## B-diniobium pentoxide, Re substituting for Nb (ReNb)
HSE06 results
remark: this charge state isn't settled
shortest Re–O bond length, q = -1: 1.92 Å
Re off-site displacement, q = -1: 0.17 Å
shortest Re–O bond length, q = -3: 1.97 Å
Re off-site displacement, q = -3: 0.41 Å